First-principles data

- Ta2HfV2C5 [R3m]: OFR2 density of states within about 0.4 eV of the Fermi level 0.373 states/eV per atom
- Ni2CuTi5 [I4/mmm]: PBEsol volume 13.9 Å³ per atom